DFT results

With transition-state theory on r2SCAN+rVV10, we obtain for the reaction HfCl4 → HfCl3* + Cl* at a full inhibitor layer of 2,2,6,6-tetramethyl-3,5-heptanedione (enol) (bound by Hthd → C11H19O2* + ½ H2; 1.3 per nm²) on bare Cu(111) (1.48 nm² cell, gas at 10 Pa) (remark: not checked against measurements; an unconfirmed saddle; includes a rearrangement of the surface; the inhibitors move aside, over an unknown barrier; with estimated vibrations) a log10 of the net turnover frequency in s⁻¹ at 150 °C, neglecting competing reactions of 4.2, a log10 of the net turnover frequency in s⁻¹ at 250 °C, neglecting competing reactions of 4.1 and a log10 of the net turnover frequency in s⁻¹ at 350 °C, neglecting competing reactions of 4.1. With transition-state theory on HSE06-D3(BJ)//r2SCAN+rVV10, we obtain for the reaction [C4H9O3P]H* + MoO2Cl2 → [C4H9O3P]MoO2Cl* + HCl at a full inhibitor layer of butylphosphonic acid (bound by BuPO3H2 + OH* → PC4H10O3* + H2O; 3.4 per nm²) on amorphous SiO2 with 4.1 OH per 100 Å² of surface (surface cell area 1.45 nm², p = 10 Pa) (remark: not checked against measurements; a chelated product may be lower; one patch of a glass that a learned potential made; the slab has a lower form; with estimated vibrations) a log10 of the net turnover frequency in s⁻¹ at 250 °C, neglecting competing reactions of 2.8, a log10 of the net turnover frequency in s⁻¹ at 400 °C, neglecting competing reactions of 2.1 and a log10 of the net turnover frequency in s⁻¹ at 550 °C, neglecting competing reactions of 1.7. With transition-state theory on HSE06-D3(BJ)//r2SCAN+rVV10, we obtain for the reaction Ru(tmm)(CO)3 → Ru(tmm)(CO)2* + CO (Ru(tmm)(CO)3 = tricarbonyl(trimethylenemethane)ruthenium) at a full inhibitor layer of (dimethylamino)trimethylsilane (bound by SiMe3(NMe2) + H* → SiC3H9* + C2H7N; 2.0 per nm²), less one molecule per cell, on beta-Si3N4 (0001) with 6.0 OH and 6.0 NH groups per nm² (surface cell area 1.50 nm², p = 10 Pa) (remark: not checked against measurements; an unconfirmed saddle; the slab has a lower form; with estimated vibrations) a log10 of the net turnover frequency in s⁻¹ at 150 °C, neglecting competing reactions of -12.5, a log10 of the net turnover frequency in s⁻¹ at 250 °C, neglecting competing reactions of -10.2 and a log10 of the net turnover frequency in s⁻¹ at 350 °C, neglecting competing reactions of -8.5. With transition-state theory on r2SCAN+rVV10, we obtain for the reaction AlCl3 → AlCl2* + Cl* at a full inhibitor layer of butanethiol (bound by BuSH → C4H9* + S* + ½ H2; 2.7 per nm²) on clean W(110) surface (surface cell area 1.48 nm², p = 10 Pa) (remark: not checked against measurements; an unconfirmed saddle; the inhibitors move aside, over an unknown barrier; the product can fall back, so it assumes a further step that takes 1 s; with estimated vibrations) a log10 of the net turnover frequency in s⁻¹ at 150 °C, neglecting competing reactions of -0.4, a log10 of the net turnover frequency in s⁻¹ at 250 °C, neglecting competing reactions of -0.4 and a log10 of the net turnover frequency in s⁻¹ at 350 °C, neglecting competing reactions of -0.3. Calculations on the reaction [C4H8O]H* + Ru(EtCp)2 → [C4H8O]Ru(EtCp)* + EtCpH (Ru(EtCp)2 = bis(ethylcyclopentadienyl)ruthenium) at a full inhibitor layer of butanal (bound by butanal + H* → C4H9O*; 3.0 per nm²), less one molecule per cell, on hydroxylated m-ZrO2(-111) surface (4.5 bridging OH/nm²) (surface cell area 1.33 nm², p = 10 Pa) with transition-state theory on HSE06-D3(BJ)//r2SCAN+rVV10 (remark: not checked against measurements; an unconfirmed saddle; the separated products may be too high; with estimated vibrations) yield a log10 of the net turnover frequency in s⁻¹ at 150 °C, neglecting competing reactions of -24.1, a log10 of the net turnover frequency in s⁻¹ at 250 °C, neglecting competing reactions of -19.6 and a log10 of the net turnover frequency in s⁻¹ at 350 °C, neglecting competing reactions of -16.7. With transition-state theory on r2SCAN+rVV10, we obtain for the reaction BuSH → C4H9S* + H* (by C-H scission; BuSH = butanethiol) on clean Ru(10-10) surface (surface cell area 0.92 nm², p = 10 Pa) (remark: this method missed its lab check on sticking probabilities; assumes that the H is carried off; its electronic state is in doubt; r2SCAN+rVV10's magnetism here may be an artefact; with estimated vibrations) a log10 of the net turnover frequency in s⁻¹ at 150 °C, neglecting competing reactions of 4.4, a log10 of the net turnover frequency in s⁻¹ at 250 °C, neglecting competing reactions of 4.4, a log10 of the net turnover frequency in s⁻¹ at 350 °C, neglecting competing reactions of 4.3 and a log10 of the net turnover frequency in s⁻¹ at 450 °C, neglecting competing reactions of 4.3. With transition-state theory on HSE06-D3(BJ)//r2SCAN+rVV10, we obtain for the reaction O-H* + HfCp2Me2 → O-Hf(C5H5)2Me* + CH4 (HfCp2Me2 = bis(cyclopentadienyl)dimethylhafnium) on amorphous Al2O3 with 7.2 OH per nm² (1.11 nm² cell, gas at 10 Pa) (remark: r2SCAN+rVV10 missed its lab check on sticking probabilities; includes a surface proton's move; one patch of a glass that a learned potential made; the slab has a lower form) a log10 of the net turnover frequency in s⁻¹ at 150 °C, neglecting competing reactions of 4.1, a log10 of the net turnover frequency in s⁻¹ at 250 °C, neglecting competing reactions of 4.0, a log10 of the net turnover frequency in s⁻¹ at 350 °C, neglecting competing reactions of 3.3 and a log10 of the net turnover frequency in s⁻¹ at 450 °C, neglecting competing reactions of 2.5. Calculations on the reaction [C4H9S]* + MoO2Cl2 → Cl* + [C4H9S]MoO2Cl at a full inhibitor layer of butanethiol (bound by BuSH + OH* → C4H9S* + H2O; 2.7 per nm²), less one molecule per cell, on amorphous TiO2 with 4.1 OH per 100 Å² of surface (surface cell area 1.46 nm², p = 10 Pa) with transition-state theory on rev-vdW-DF2//r2SCAN+rVV10 (remark: not checked against measurements; no saddle was found; one patch of a glass that a learned potential made; the adsorbed product is only the whole precursor, with a bridging ligand; the products lie above the transition state; with estimated vibrations) yield a log10 of the net turnover frequency in s⁻¹ at 250 °C, neglecting competing reactions of 4.2, a log10 of the net turnover frequency in s⁻¹ at 400 °C, neglecting competing reactions of 4.2 and a log10 of the net turnover frequency in s⁻¹ at 550 °C, neglecting competing reactions of 4.1. Calculations on the reaction Mo(CO)6 → Mo(CO)5* + CO* at a full inhibitor layer of butylamine (bound by BuNH2 → C4H10N* + ½ H2; 5.9 per nm²) on bare Mo(110) (1.54 nm² cell, gas at 10 Pa) with transition-state theory on r2SCAN+rVV10 (remark: not checked against measurements; from a constrained structure, not a true saddle; the final products' energy is unknown; the inhibitors move aside, over an unknown barrier; the top may be a constrained point on the way into the layer; with estimated vibrations) yield a log10 of the net turnover frequency in s⁻¹ at 150 °C, neglecting competing reactions of -34.1, a log10 of the net turnover frequency in s⁻¹ at 250 °C, neglecting competing reactions of -28.2 and a log10 of the net turnover frequency in s⁻¹ at 350 °C, neglecting competing reactions of -24.2. Calculations on the reaction SiH3Me → SiH2Me* + H* (SiH3Me = methylsilane) on bare Si(100) in the p(2×2) buckled-dimer reconstruction (surface cell area 1.18 nm², p = 10 Pa) with transition-state theory on rev-vdW-DF2//r2SCAN+rVV10 (remark: this method missed its lab check on sticking probabilities; a lower path may exist) yield a log10 of the net turnover frequency in s⁻¹ at 150 °C, neglecting competing reactions of 2.7, a log10 of the net turnover frequency in s⁻¹ at 250 °C, neglecting competing reactions of 2.3, a log10 of the net turnover frequency in s⁻¹ at 350 °C, neglecting competing reactions of 2.1 and a log10 of the net turnover frequency in s⁻¹ at 450 °C, neglecting competing reactions of 1.9. Calculations on the reaction Hf(NMe2)4 → HfC8H24N4(H)* (in which the surface's O-H bond parts, with what it took from the surface in brackets; Hf(NMe2)4 = tetrakis(dimethylamido)hafnium) at a full inhibitor layer of butylphosphonic acid (bound by BuPO3H2 + OH* → PC4H10O3* + H2O; 3.3 per nm²) on amorphous HfO2 with 6.7 OH per 100 Å² of surface (surface cell area 1.19 nm², p = 10 Pa) with transition-state theory on ωB97M-V//r2SCAN+rVV10 (remark: not checked against measurements; a product has no bond to the surface, and might desorb; an unconfirmed saddle; one patch of a glass that a learned potential made; the product can fall back, so it assumes a further step that takes 1 s; with estimated vibrations) yield a log10 of the net turnover frequency in s⁻¹ at 150 °C, neglecting competing reactions of -24.0, a log10 of the net turnover frequency in s⁻¹ at 250 °C, neglecting competing reactions of -23.4 and a log10 of the net turnover frequency in s⁻¹ at 350 °C, neglecting competing reactions of -23.0. Calculations on the reaction [C4H9O3P]H* + HfCl4 → [C4H9O3P]HfCl3* + HCl at a full inhibitor layer of butylphosphonic acid (bound by BuPO3H2 + OH* → PC4H10O3* + H2O; 5.6 per nm²), less one molecule per cell, on Cu2O(100) with a bridging OH density of 5.6 nm⁻², as a model of the native oxide on Cu (surface cell area 1.43 nm², p = 10 Pa) with transition-state theory on optB88-vdW//r2SCAN+rVV10 (remark: not checked against measurements; a chelated product may be lower; from a constrained structure, not a true saddle; the reference layer relaxed to a lower form; with estimated vibrations) yield a log10 of the net turnover frequency in s⁻¹ at 150 °C, neglecting competing reactions of -11.4, a log10 of the net turnover frequency in s⁻¹ at 250 °C, neglecting competing reactions of -9.2 and a log10 of the net turnover frequency in s⁻¹ at 350 °C, neglecting competing reactions of -7.7. Calculations on the reaction Hacac → acac* + H* (by O-H scission; Hacac = acetylacetone (enol)) on amorphous Ta2O5 with 4.7 OH per 100 Å² of surface (surface cell area 1.27 nm², p = 10 Pa) with transition-state theory on HSE06-D3(BJ)//r2SCAN+rVV10 (remark: r2SCAN+rVV10 missed its lab check on sticking probabilities; one patch of a glass that a learned potential made; the product can fall back, so it assumes a further step that takes 1 s; the product is barely a minimum; the slab has a lower form; with estimated vibrations) yield a log10 of the net turnover frequency in s⁻¹ at 150 °C, neglecting competing reactions of -4.1, a log10 of the net turnover frequency in s⁻¹ at 250 °C, neglecting competing reactions of -4.9, a log10 of the net turnover frequency in s⁻¹ at 350 °C, neglecting competing reactions of -6.6 and a log10 of the net turnover frequency in s⁻¹ at 450 °C, neglecting competing reactions of -7.7. With transition-state theory on ωB97M-V//r2SCAN+rVV10, we obtain for the reaction PCl3 → PCl2* + Cl* (opening one of the surface's Si-Ge bonds) on H-covered Si0.5Ge0.5(100)-(2×1) in which both atoms of every dimer carry one H each (surface cell area 1.22 nm², p = 10 Pa) (remark: r2SCAN+rVV10 missed its lab check on sticking probabilities; a lower path may exist; one random arrangement of the alloy; with estimated vibrations) a log10 of the net turnover frequency in s⁻¹ at 150 °C, neglecting competing reactions of -15.6, a log10 of the net turnover frequency in s⁻¹ at 250 °C, neglecting competing reactions of -12.6, a log10 of the net turnover frequency in s⁻¹ at 350 °C, neglecting competing reactions of -10.6 and a log10 of the net turnover frequency in s⁻¹ at 450 °C, neglecting competing reactions of -9.1. With transition-state theory on optB88-vdW//r2SCAN+rVV10, we obtain for the reaction MoO2Br2 → MoO2Br* + Br* on bare Co(0001) (0.84 nm² cell, gas at 10 Pa) (remark: r2SCAN+rVV10 missed its lab check on sticking probabilities; the adsorbed molecule has a nearly broken bond; the product can fall back, so it assumes a further step that takes 1 s) a log10 of the net turnover frequency in s⁻¹ at 150 °C, neglecting competing reactions of 3.6, a log10 of the net turnover frequency in s⁻¹ at 250 °C, neglecting competing reactions of 2.9, a log10 of the net turnover frequency in s⁻¹ at 350 °C, neglecting competing reactions of 2.4 and a log10 of the net turnover frequency in s⁻¹ at 450 °C, neglecting competing reactions of 2.0. With transition-state theory on optB88-vdW//r2SCAN+rVV10, we obtain for the reaction O-H* + MoCp2H2 → O-MoH2(C5H5)* + CpH (MoCp2H2 = bis(cyclopentadienyl)dihydridomolybdenum) on TiN(111) capped by 1 ML O in the next-layer N positions, with one in three O bearing H (surface cell area 0.93 nm², p = 10 Pa) (remark: r2SCAN+rVV10 missed its lab check on sticking probabilities; a higher saddle may lie on the way; a lower path may exist; with estimated vibrations) a log10 of the net turnover frequency in s⁻¹ at 150 °C, neglecting competing reactions of -16.0, a log10 of the net turnover frequency in s⁻¹ at 250 °C, neglecting competing reactions of -13.1, a log10 of the net turnover frequency in s⁻¹ at 350 °C, neglecting competing reactions of -11.1 and a log10 of the net turnover frequency in s⁻¹ at 450 °C, neglecting competing reactions of -9.6.